Simulation summary

Compound & Space group & Theory & Frequency of the lowest Γ-point optical mode (negative values denote imaginary frequencies) [1/cm] \\
\hline
Pb1 S1 Se1 Sn1 & No. 25 & r2SCAN & -27.86 \\